Formula  Space group  Theory  Result
hexagonal perovskite barium vanadium trisulfide  -  DFT-PBE  calculated band gap 0.0 eV
NaLuSi<sub>2</sub>O<sub>8</sub>H<sub>4</sub>  No. 4  r2SCAN+rVV10  volume 9 Å³/atom
LaNa<sub>2</sub>IO<sub>6</sub>  No. 148  r2SCAN+rVV10  calculated band gap 3.5 eV
Cr<sub>4</sub>CoZnS<sub>8</sub>  No. 216  DFT-r2SCAN  largest atomic moment 2.73 μB; magnetisation 0.43 T; lead of parallel spins over the best other order -51.3 meV per magnetic atom